Compound & Case & Method & Remark & Result \\
\hline
initially bare Si0.5Ge0.5(100), with buckled dimers (p(2×2)), after adsorbing 8.2 F per nm² & reaction F(g) → F(surface), 1.23 nm² surface cell & r²SCAN+rVV10 & this method missed its lab check on metals; a rebuilt layer, which a real surface needn't reach; one random arrangement of the alloy & average ΔE of reaction over the coverage range from zero to the present coverage -5.40 eV \\
Si(110) with top-site H termination (one H per top Si atom) and 2.4 Cl per nm² substituted for H & reaction H(surface) + HCl(g) → Cl(surface) + H2(g), 1.25 nm² surface cell & HSE06//r²SCAN+rVV10 & r2SCAN+rVV10 missed its lab check on metals & average ΔE of reaction over the coverage range from zero to the present coverage -0.61 eV; mean reaction energy between 0.8 nm⁻² and this coverage -0.60 eV \\
initially bare Al(110), after adsorbing 17.8 Br per nm² & reaction 1/2 Br2(g) → Br(surface), 0.90 nm² cell & rev-vdW-DF2//r²SCAN+rVV10 & r2SCAN+rVV10 missed its lab check; a rebuilt layer, which a real surface needn't reach & average ΔE of reaction over the coverage range from zero to the present coverage -1.67 eV; mean reaction energy between 13.3 nm⁻² and this coverage -1.15 eV \\
initially bare Cu(100), after adsorbing 11.8 N per nm² & reaction 1/2 N2(g) → N(surface), 1.01 nm² cell & rev-vdW-DF2//r²SCAN+rVV10 & r2SCAN+rVV10 missed its lab check; the slab may be too thin & average ΔE of reaction over the coverage range from zero to the present coverage 0.84 eV; mean reaction energy between 7.9 nm⁻² and this coverage 1.79 eV \\
hydroxylated monoclinic HfO2(001), with 7.6 bridging OH per nm², after replacing 1.9 OH per nm² by Cl & reaction OH(surface) + HCl(g) → Cl(surface) + H2O(g), 1.05 nm² surface cell & r²SCAN+rVV10 & not checked against measurements & average ΔE of reaction over the coverage range from zero to the present coverage 0.01 eV; mean reaction energy between 0.9 nm⁻² and this coverage -0.07 eV \\
β-Si3N4(0001) terminated by 6.0 NH2 and 6.0 NH per nm², after substitution of 4.0 NH2 per nm² by Cl & reaction NH2(surface) + HCl(g) → Cl(surface) + NH3(g), 1.50 nm² surface cell & RPBE//r²SCAN+rVV10 & not checked against measurements & average ΔE of reaction over the coverage range from zero to the present coverage -0.44 eV; mean reaction energy between 2.0 nm⁻² and this coverage -0.38 eV \\